Computed values

Zn2SSe (space group R3m), (11-20) surface, 5.8 Å thick layer / LDA / electron affinity: 3.8 eV
fluorite-type PtSn2 / GGA-PBEsol / density of states within about 0.4 eV of the Fermi level: 0.375 states/eV per atom